Simulation summary

r2SCAN+rVV10 predicts that P-3m1 Ba5Nb4O15(0001) on P63/mmc WSe2(0001) has a work of separation per unit area of 0.387 J m-2, a shortest distance across the interface of 3.40 Å and an interface dipole barrier of -0.527 eV. r2SCAN+rVV10 gives monoclinic Nb2Se3(10-1) grown on tetragonal NbTe4(100) a work of separation per unit area of 0.395 J m-2, a shortest distance across the interface of 3.08 Å and a contact potential across the interface of -0.0326 eV. r2SCAN+rVV10 predicts that orthorhombic Ag2BaSnSe4(010) grown on rhombohedral Ba2NF(0001) has a work of separation per unit area of 0.791 J m-2, a shortest distance across the interface of 2.60 Å and an interface dipole barrier of 1.35 eV. r2SCAN+rVV10 predicts that monoclinic ZnWO4(110) grown on monoclinic Mg3P2O8(011), lattice match 2 has a work of separation per unit area of 0.703 J m-2, a shortest distance across the interface of 1.97 Å and an interface dipole barrier of -0.866 eV. r2SCAN+rVV10 predicts that wurtzite-stannite Cu2MgSiSe4(010) grown on trigonal CaI2(0001) has a work of separation per unit area of 0.189 J m-2, a shortest distance across the interface of 3.78 Å and an interface dipole barrier of 0.116 eV. r2SCAN+rVV10 predicts that Cmce Ga(001) on Fm-3m Pd(110) has a work of separation per unit area of 4.22 J m-2, a shortest distance across the interface of 2.46 Å and a contact potential across the interface of -0.639 eV. r2SCAN+rVV10 predicts that cubic HfRu(110) grown on cubic BAs(110) (remark: this method failed a lab check: work of separation) has a work of separation per unit area of 3.33 J m-2. r2SCAN+rVV10 gives tetragonal ZrAl3(001) grown on rhombohedral NaHoS2(10-14) (remark: this method failed a lab check: work of separation) a work of separation per unit area of 1.61 J m-2. r2SCAN+rVV10 gives Fm-3m Pb(100) on I-42d AgAlSe2(101) (remark: this method failed a lab check: work of separation) a work of separation per unit area of 0.697 J m-2. r2SCAN+rVV10 predicts that Im-3m Li(110) on P63/mcm Zr5Al3C(10-10), fit 2 has a work of separation per unit area of 1.81 J m-2, a shortest distance across the interface of 2.71 Å and a contact potential across the interface of -1.41 eV. r2SCAN+rVV10 gives tetragonal CsAuCl3(112) grown on rhombohedral Sb2Te2Se(0001) a work of separation per unit area of 0.201 J m-2, a shortest distance across the interface of 3.26 Å and an interface dipole barrier of 0.875 eV. r2SCAN+rVV10 gives Fm-3m Ag(111) on Fd-3m MgSc2S4(110) (remark: this method failed a lab check: work of separation) a work of separation per unit area of 0.738 J m-2.